At the DD-r2SCANH level, IrLiNa2Cl6 (R3) shows a theoretical width of the largest electronic gap close to E_F of 5.891 eV and a theoretical HOMO-LUMO gap of 5.891 eV.